First-principles data

amorphous Si3N4 surface with 4.3 F atoms and 4.3 NH groups per nm², reaction RuO4 → RuO4* (with its Ru=O added across a bond of the surface's Si, which opens), in-plane cell area 1.16 nm², pressure of the gas 10 Pa
functional: transition-state theory on r²SCAN+rVV10
remark: this method missed its lab check on sticking probabilities; its edge-sharing tetrahedra may be unusually reactive; one patch of a glass that a learned potential made; the slab has a lower form; with estimated vibrations
log10 of the prefactor of the reaction from the adsorbed state in s⁻¹ (250 °C): 11.1
log10 of the rate constant of the reaction from the adsorbed state in s⁻¹ (250 °C): 1.2

bare W(110), reaction [C7H5O]* + Mo(CO)6 → [C7H5O]Mo(CO)5* + CO at a full inhibitor layer of benzaldehyde (bound by benzaldehyde → C7H5O* + ½ H2; 2.0 per nm²), 1.48 nm² cell, gas at 10 Pa
functional: transition-state theory on r²SCAN+rVV10
remark: not checked against measurements; with estimated vibrations
log10 of the prefactor of the reaction from the adsorbed state in s⁻¹ (250 °C): 13.1
log10 of the rate constant of the reaction from the adsorbed state in s⁻¹ (250 °C): -1.3